{"formula": "gaseous Sn(CH2tBu)Cl3", "case": "name: trichloro(neopentyl)tin", "xc": "ωB97M-V//ωB97X-D3(BJ)", "remark": "not checked against measurements; the ion is at best metastable", "first adiabatic ionization energy [eV]": 9.67}
{"formula": "vacancy-compensated Sb-doped Pca2₁ ZrO2, Sb on 18.8% of cation sites and vacancies on 4.69% of O sites", "case": "σ = 0, Zr26Sb6O61 SQS (one configuration), homogeneous P reversal through Pbcm, O anions traversing the metal planes", "xc": "DFT (PBEsol)", "remark": "not checked against measurements", "polarisation switching barrier [meV per formula unit]": 146.5, "energy of the polarization-reversed state with respect to the starting state, for a fixed dopant arrangement [meV per formula unit]": 48.4, "spontaneous polarization P_s (half the switched charge along c) [μC cm⁻²]": 72.2}
{"formula": "cubic Sc2O3", "case": "substitutional La impurity at the Sc site, substitutional site 8a, coordination number 6 with O ligands, mean bond length at the site 2.12 Å", "xc": "DD-RSH-CAM", "minimum stable charge q_min [e]": 0.00}
{"formula": "tantalum-doped 2H-WS2 (P63/mmc) at a doping level of 3.7×10²⁰ atoms/cm³ (2% W-site substitution)", "case": "periodically doped bulk layered solid, neutral dopants, cell held at the pristine r2SCAN+rVV10 size and shape, no spin-orbit interaction", "xc": "r2SCAN on r2SCAN+rVV10 geometries", "remark": "the same calculation in HSE06 missed its lab check", "rigid-band m*_opt of the dopant-free host at matched hole concentration [m0]": 0.712, "unscreened plasma frequency ħω_p (rigid-band model of the undoped host, same hole density) [eV]": 0.844}
{"formula": "monoclinic HfO2", "case": "complex formed by interstitial H and interstitial N, total magnetization (μB): 0 for q = 0, 1 for q = -1", "xc": "HSE06 hybrid DFT", "remark": "one charge is never the lowest (negative U); from an extrapolated curve; such barriers missed their lab check, and real ones can be far lower", "electron capture barrier E_b (classical, CCD, initial charge state q = 0) [eV]": 0.26, "nonradiative electron capture barrier in the Marcus approximation, charge state 0 before capture [eV]": 0.14}
{"formula": "free pair of neutral hydrogen and lutetium atoms", "case": "energies in the center-of-mass system, collision at zero impact parameter, lowest state found", "xc": "scalar-relativistic ωB97M-V", "remark": "not checked against measurements", "closest-approach distance at 1000 eV [Å]": 0.2205, "closest-approach distance at 3000 eV [Å]": 0.1266}
{"formula": "reaction Ti(N(CH3)2)Cl* → Ti(N(CH3)2)* + Cl* on Al-terminated Al3Ti(110)", "xc": "rev-vdW-DF2", "remark": "this method missed its lab check; the program warned about an electronic state; the top lies below the separated reactants or products", "intrinsic activation energy of the surface step, from the adsorbed reactant [eV]": 0.92}
{"formula": "free pair of neutral scandium and molybdenum atoms", "case": "lowest electronic state found, relative to the separated-atom limit", "xc": "scalar-relativistic r2SCAN", "remark": "not checked against measurements", "two-body interaction energy at 0.6 Å separation [eV]": 875.4, "two-body interaction energy at 0.7 Å separation [eV]": 521.0, "two-body interaction energy at 0.8 Å separation [eV]": 305.2, "two-body interaction energy at 0.9 Å separation [eV]": 181.2, "two-body interaction energy at 1 Å separation [eV]": 111.0, "two-body interaction energy at 1.1 Å separation [eV]": 68.59}
{"formula": "gas-phase reaction e + GeOI → GeO + I⁺ + 2e", "xc": "ωB97M-V//ωB97X-D3(BJ)", "remark": "not checked against measurements", "minimum energy thermochemically required for the reaction at 0 K [eV]": 10.53}
{"formula": "gaseous MgCl(OiPr)", "case": "name: chloro(isopropoxo)magnesium", "xc": "binary-encounter-Bethe (BEB) theory on Hartree-Fock orbitals with an ωB97M-V threshold", "remark": "not checked against measurements", "total electron impact ionisation cross-section at 10 eV [Å²]": 0.0754, "total electron impact ionisation cross-section at 12 eV [Å²]": 0.522, "total electron impact ionisation cross-section at 15 eV [Å²]": 2.16, "total electron impact ionisation cross-section at 20 eV [Å²]": 5.71, "total electron impact ionisation cross-section at 30 eV [Å²]": 10.6, "total electron impact ionisation cross-section at 50 eV [Å²]": 14.7}
{"formula": "P21/c monoclinic phase of ZrO2 with Sc dopants at 6.25% of cation sites and charge-neutralizing O vacancies at 1.56% of sites", "case": "on a (111) polar-phase template at -1% epitaxial strain, in its own energetically favored orientation, one Zr30Sc2O63 quasirandom configuration", "xc": "r2SCAN+rVV10", "remark": "not checked against measurements; the monoclinic phase is strongly distorted", "min(a_pc, b_pc, c_pc) [Å]": 5.078, "intermediate pseudo-cubic cell parameter [Å]": 5.172, "long-axis lattice parameter of the pseudocubic cell [Å]": 5.358}
{"formula": "O₂Si≡Si• centre near the SiO2/Si(110) interface", "case": "1.4 Å into the amorphous SiO2 from interface 1, total charge 0, reaction: Si-H + H′2 → Si-H′ + HH′", "xc": "RPBE", "remark": "one path at one site in one model; the same calculation in HSE06 missed its lab check", "energy barrier from the initial state to the transition state [eV]": 1.81, "barrier height for the reverse reaction [eV]": 2.41, "energy change of the reaction (products minus reactants) [eV]": -0.60}
{"formula": "adsorbed NH2NH on Rh(111) with preadsorbed Cl at 6.0 atoms/nm²", "case": "supercell area of 1.01 nm²", "xc": "rev-vdW-DF2", "sum of net atomic Bader charges over the adsorbate [e]": -0.06, "adsorption-induced work function change [eV]": -0.28, "highest harmonic wavenumber of the adsorbate [cm-1]": 3330}
{"formula": "gas-phase dissociative ionization e⁻ + V(NEtMe)2 → V(NEtMe) + NEtMe⁺ (rearranged) + 2 e⁻", "xc": "B2GP-PLYP-D3(BJ)//ωB97X-D3(BJ)", "remark": "not checked against measurements", "minimum energy thermochemically required for the reaction at 0 K [eV]": 8.50}
{"formula": "ordered Hf0.5Zr0.5O2", "sg": "Pc, no. 7", "case": "substitutional Sb impurity at the Hf site, polar orthorhombic phase, Hf and Zr in alternate (001) planes, charge -1, atom: O with 2 Zr at 2.12 to 2.16 Å, 1 Hf at 2.20 Å and 1 Sb at 2.32 Å, 2.3 Å from the defect", "xc": "HSE06 ΔSCF on r2SCAN geometries", "remark": "such values missed their lab check", "O 1s binding energy shift with respect to the corresponding site in the pristine bulk [eV]": -0.58, "O 1s XPS chemical shift vs. the mean of all oxygen sites in the defect-free crystal [eV]": -0.34}
{"formula": "wurtzite GaN with Zn on 16.7% of the cation sites and Zr on 16.7% of the cation sites", "case": "stress-free, one quasi-random Ga32Zn8Zr8N48 cell, uniform polarization reversal through the layered hexagonal structure", "xc": "DFT (PBEsol)", "remark": "not checked against measurements", "polarisation switching barrier [meV per formula unit]": 260.3, "energy of the polarization-reversed state with respect to the starting state, for a fixed dopant arrangement [meV per formula unit]": -4.1, "spontaneous polarization P_s (half the switched charge along c) [μC cm⁻²]": 121.3}
{"formula": "amorphous 1:1:2 indium-gallium-zinc oxide", "case": "O atom (bonded to 1 In, 1 Ga and 2 Zn; to 1 Ga and 3 Zn without the defect; 3.28 Å from the defect) at an O vacancy holding one H (charge +1; as H on metal; the missing O was bonded to 1 In, 1 Ga and 2 Zn; nearest metals Zn at 1.6 Å, In at 2.0 Å, Ga at 2.5 Å, Zn at 3.1 Å and Zn at 3.3 Å)", "xc": "HSE06 on r2SCAN geometries", "remark": "such values missed their lab check; a learned potential made the glass; includes a lasting rearrangement of the glass", "nuclear quadrupole coupling constant C_Q of ¹⁷O [MHz]": -3.00}
{"formula": "Si(100)-(2×1) with one OH and one H coadsorbed on each dimer in a non-alternating arrangement along the row", "case": "surface Si atom (bonded to O and 2 Si, and to F of the adsorbate; 1.5 Å below the adsorbate-free surface's top heavy atom) beside reacted hexafluorobutadiene (split into C4F5 (on Si) and F (on Si)), coverage = 0.85/nm2", "xc": "HSE06 ΔSCF on r2SCAN+rVV10 geometries", "remark": "its lab check passed, but had no case like this; other products may be lower", "BE(Si 2p3/2) relative to E_vac of the surface prior to adsorption (single-line experimental calibration) [eV]": 105.65, "Si 2p3/2 binding energy shift relative to the substrate peak [eV]": 1.97}
{"formula": "amorphous In-Ga-O with In:Ga = 1:1", "case": "Ga atom (bonded to 5 O; 3.18 Å from the defect) at an O vacancy (charge 0; the missing O was bonded to 1 In and 2 Ga; nearest metals Ga at 1.7 Å, Ga at 1.7 Å, In at 2.5 Å, In at 2.9 Å and Ga at 3.2 Å)", "xc": "LAK on r2SCAN geometries", "remark": "such values missed their lab check; a learned potential made the glass", "⁷¹Ga quadrupole coupling constant (C_Q) [MHz]": 22.9}
{"formula": "the reaction Si2Cl6* → SiCl2SiCl3* + Cl* on Si-terminated C49-TiSi2(021) (axes a < c < b)", "xc": "harmonic transition-state theory on r2SCAN+rVV10//rev-vdW-DF2", "remark": "the same calculation in rev-vdW-DF2 missed its lab check on barriers", "log10 k_fwd (s⁻¹) at 200 °C": 6.3, "log10 k_fwd (s⁻¹) at 300 °C": 7.4, "log10 k_fwd (s⁻¹) at 400 °C": 8.1, "log10 of the reverse rate coefficient in s⁻¹ per surface site at 300 °C, for unit coverages of the reacting species": -3.9, "log10 γ at 300 °C, γ = reaction probability per gas-surface collision": -5.8}
{"formula": "N on O's site in a stack of amorphous ZrO2 between TiN(001) electrodes with 5.2 more O per nm²", "case": "interface #1, 2.0 Å from the electrode's outermost atomic layer, first shell of 1 Ti and 2 Zr, 8.6×10¹³/cm²", "xc": "r2SCAN meta-GGA", "remark": "one site in one model", "Bader electrons gained by the electrode from the defect": -0.21, "nearest-neighbor distance of the N atom, to Ti [Å]": 1.78, "net atomic charge of N from Bader analysis [e]": -1.46}
{"formula": "Sc adatom layer on Al3Sc(111) terminated by both Al and Sc atoms", "case": "supercell area of 1.16 nm²", "xc": "r2SCAN+rVV10//rev-vdW-DF2", "remark": "not checked against measurements; lies above a mixture of thinner and denser layers in rev-vdW-DF2", "E_form per adsorbate (mean, 6.9 nm⁻², μ_Sc = bulk Sc) [eV]": 0.05}
{"formula": "bare Ru(0001)", "case": "RuO4 adsorbed on a full inhibitor layer of benzaldehyde (bound by benzaldehyde → C7H5O* + ½ H2; 2.5 per nm²), less one molecule per cell,, 1.57 nm² cell", "xc": "transition-state theory on optB88-vdW//r2SCAN+rVV10", "remark": "not checked against measurements; the adsorbed precursor has a lower state, perhaps behind a barrier; with estimated vibrations", "Arrhenius parameter E_a of molecular desorption at 250 °C [eV]": 3.91, "log10 of the rate coefficient for molecular desorption in s⁻¹ at 150 °C": -28.9, "log10 of the rate coefficient for molecular desorption in s⁻¹ at 250 °C": -20.0, "log10 of the rate coefficient for molecular desorption in s⁻¹ at 350 °C": -13.9}
{"formula": "pristine (110) facet of Mo", "case": "ordered monolayer of the alkyne C20H38 (R-C≡CH → RCC* + ½ H2, R = octadecyl)", "xc": "BEEF-vdW on rev-vdW-DF2 geometries", "remark": "not checked against measurements; a small difference, which magnifies errors", "differential reaction energy per molecule from 3.58 to 4.09 molecules/nm² (negative = favorable) [eV]": -4.2, "differential reaction energy per molecule from 4.09 to 4.77 molecules/nm² (negative = favorable) [eV]": -3.5}